DFT results

We ran PBEsol+D3(BJ) on tetragonal Li$_{5}$PTe (space group P4/mmm) and found that its m$_{h}$* (harmonic average over directions) is 0.464 m₀.
We ran r2SCAN+D4 on LiRb3Cs2F6 (space group C2, monoclinic) (remark: doubtful) and found that its m$_{h}$* (harmonic average over directions) is 3.747 m₀.